Computed values

GdVO4(100) [I41/amd] on top of RbNdO2(0001) [R-3m] / r2SCAN+rVV10 / W_sep: 0.44 J/m^2 / minimum distance across the interface d_min: 2.94 Å / dipole-induced potential shift at the interface: 2.71 eV
HoMg(110) [Pm-3m]/ScNiBi(110) [F-43m] interface / r2SCAN+rVV10 with HSE06 band edges (remark: this method failed a lab check: a barrier's change between two metals on one substrate; 4f levels left out) / Φ_Bn: 0.21 eV / Φ_Bp: -0.01 eV
BaSi deposited on Si(111), with S segregated at the interface / r2SCAN / interfacial energy per unit area (γ_int): -0.27 J/m^2
C2/m Nb2Se(100) on P3121 Se(10-10) / r2SCAN+rVV10 with HSE06 band edges (remark: this method failed a lab check: a barrier's change between two metals on one substrate) / Φ_Bn: 1.11 eV / Φ_Bp: 0.47 eV
Ni2Si deposited on Ge(111) / r2SCAN / interfacial energy per unit area (γ_int): 1.04 J/m^2
Ni(001)/GeO2(0001) (quartz structure) interface / r2SCAN+rVV10 / interface spacing: 1.60 Å
ZrO2 with a Cd3Tl overlayer / r2SCAN (remark: a learned potential made the glass; this method failed a lab check: effective work function on HfO₂) / effective gate work function φ_m,eff: 3.904 eV
Fm-3m MgO(100) on 6H SiC(10-10) / HSE06 (remark: this method missed its lab check) / VBM of MgO relative to SiC: -1.18 eV / CBM of MgO relative to SiC: 2.60 eV
YIr2 on 6H-SiC(0001) / r2SCAN with HSE06 band edges (remark: this method failed its lab check) / Φ_Bn: 0.10 eV / Φ_Bp: 2.81 eV
Si2CN4(100) [Aea2] on top of Ir(111) [Fm-3m] / r2SCAN+rVV10 (remark: this method missed its lab check) / out-of-plane electronic dielectric constant of the film: 2.89
HfO2 with a Hf3Mo overlayer / r2SCAN (remark: a learned potential made the glass) / Φ_m of the separated electrode: 3.583 eV / unrelaxed W_ad: 3.585 J/m^2
GaAs with a B0.7Ga0.3O1.29N0.14 overlayer / r2SCAN (remark: a learned potential made the glass; this method failed its lab check) / insulator mass density ρ: 2.538 g cm⁻³ / optical dielectric constant of the insulator: 2.407
In0.8125Ga0.1875P0.625Sb0.375–In0.0625Al0.0625Ga0.875Sb heterointerface grown on InAs(001) / HSE06 + spin-orbit coupling / CBM of In0.0625Al0.0625Ga0.875Sb relative to In0.8125Ga0.1875P0.625Sb0.375: 0.417 eV / VBM of In0.8125Ga0.1875P0.625Sb0.375 relative to In0.0625Al0.0625Ga0.875Sb: -0.381 eV / calculated E_g(In0.8125Ga0.1875P0.625Sb0.375): 0.566 eV / calculated E_g(In0.0625Al0.0625Ga0.875Sb): 0.601 eV
ZnAs2(010) [P21/c] on top of CaCl2(100) [Pnnm] / r2SCAN+rVV10 / W_sep: 0.49 J/m^2 / minimum distance across the interface d_min: 2.30 Å / dipole-induced potential shift at the interface: -0.22 eV
Er5Si3 deposited on Si(111), with Li segregated at the interface / r2SCAN / interfacial energy per unit area (γ_int): 0.47 J/m^2
ZnSe(110) [F-43m]/AlP(110) [F-43m] junction / r2SCAN+rVV10 with dielectric-dependent hybrid r2SCAN band edges / VBM of ZnSe relative to AlP: -0.10 eV
HfSiO4 with a crystalline Y overlayer, interfacial oxygen 4.5 nm⁻² / r2SCAN (remark: a learned potential made the glass) / Φ_m of the separated electrode: 3.083 eV / unrelaxed W_ad: 3.666 J/m^2
single-layer HfS2 contacted by 1T-TaS2 / r2SCAN+rVV10 / work per unit area to rigidly separate the interface: 0.259 J/m^2 / interface distance d: 3.253 Å / contact work function: 5.200 eV / shift of the vacuum level caused by the 2D overlayer: 0.079 eV
GaN with a Sc0.7B0.3O0.91N0.39 overlayer / r2SCAN with hybrid band edges (remark: a learned potential made the glass) / hole barrier height: -0.051 eV
Zn0.1875Cd0.8125S–Ge heterointerface grown on Ge(110) / HSE06 + spin-orbit coupling / VBM of Zn0.1875Cd0.8125S relative to Ge: -1.893 eV / calculated E_g(Zn0.1875Cd0.8125S): 2.228 eV / calculated E_g(Ge): 0.716 eV
MoPt2Si3 deposited on BeTe(001) / r2SCAN with HSE06 band edges (remark: this method failed its lab check) / Φ_Bn: 1.92 eV / Φ_Bp: 0.49 eV
a-SiO2/mostly crystalline HfO2 interface with a 50/50 Li/Mg mixed-oxide layer / r2SCAN with HSE06's opening (remark: a learned potential made the glass) / calculated slab band-gap energy: 4.847 eV
Ni(001)/TaN(10−11) (ε-TaN structure) interface / r2SCAN+rVV10 / W_sep: 3.83 J/m^2 / work of adhesion W_ad (at most 2γ_metal): 3.83 J/m^2 / contact angle: 72 ° / interface spacing: 1.41 Å
In substituting for Si at the Si(001)/SiO2 interface (rough model), 1.69 x 10^14 cm^-2 / HSE06 (remark: includes band bending; an idealized interface; this method failed its lab check) / ΔV_dopant (electron energy, SiO2 − Si): 0.08 eV
1L-WSTe/1L-Mo0.5W0.5Se2 / r2SCAN+rVV10 / binding energy per unit area: 18.31 meV Å⁻² / interlayer separation: 3.744 Å / interface dipole (ID): -0.119 eV
Nb3Au(111) [Pm-3n] on top of Ge2Sb2Te5(0001) [P-3m1] / r2SCAN+rVV10 (remark: this method failed a lab check: work of separation) / W_sep: 2.72 J/m^2
As2O5(100) [P212121]/BiInO3(110) [Pna21] junction / r2SCAN+rVV10 with HSE06 band edges / VBM of As2O5 relative to BiInO3: -0.42 eV
Sn(100)/Y2Si2O7(110) (thortveitite type) interface / r2SCAN+rVV10 (remark: this method failed a lab check: a work of adhesion's change between two substrates) / W_sep: 0.53 J/m^2 / work of adhesion W_ad (at most 2γ_metal): 0.53 J/m^2 / contact angle: 96 °
Sb in place of Si at the interface of Ti5Si3(0001) on Si(111), 1.95×10¹⁴ per cm² / r2SCAN (remark: a lone dopant may differ; an idealized interface; this method failed its lab check) / electron SBH: 0.30 eV / p-type SBH: 0.48 eV
In0.3125Al0.6875As–InAs0.625P0.375 heterointerface grown on InP(110) / HSE06 + spin-orbit coupling / CBM of InAs0.625P0.375 relative to In0.3125Al0.6875As: -0.639 eV / VBM of In0.3125Al0.6875As relative to InAs0.625P0.375: -0.268 eV / calculated E_g(In0.3125Al0.6875As): 1.633 eV / calculated E_g(InAs0.625P0.375): 0.726 eV
P-3m1 La2O3(0001) on P4mm BaTiO3(100) / r2SCAN+rVV10 / W_sep: 1.55 J/m^2 / minimum distance across the interface d_min: 1.81 Å / dipole-induced potential shift at the interface: -0.90 eV
bilayer B2S2O9 / r2SCAN+rVV10 / work of separation W_sep: 0.235 J/m^2 / tangential interface stiffness (K_t): 49.2 GPa/nm / interlayer gap d_gap (nucleus to nucleus): 1.358 Å